{"formula": "surface reaction CH2CHCCH2* + O* ⟶ CH2CCHCH* + OH* on the Ir(111) slab", "xc": "rev-vdW-DF2", "stretched C-H bond length in the TS geometry (bond breaking) [Å]": 1.39, "H-O bond length in the transition state (forming bond) [Å]": 1.27, "rigid-slab imaginary frequency at the first-order saddle point, given as a positive number [1/cm]": 1574, "net Bader charge of the adsorbate at the transition state [e]": -0.88, "ΔE_ZPE‡ for the forward reaction [eV]": -0.16}
{"formula": "surface reaction CH2C(O)CHC(CH)O* + O* ⟶ CH2C(O)CHC(C)O* + OH* on the Ru(10-11) slab", "xc": "rev-vdW-DF2", "stretched C-H bond length in the TS geometry (bond breaking) [Å]": 1.40, "H-O bond length in the transition state (forming bond) [Å]": 1.20, "rigid-slab imaginary frequency at the first-order saddle point, given as a positive number [1/cm]": 1353, "net Bader charge of the adsorbate at the transition state [e]": -2.00, "ΔE_ZPE‡ for the forward reaction [eV]": -0.12}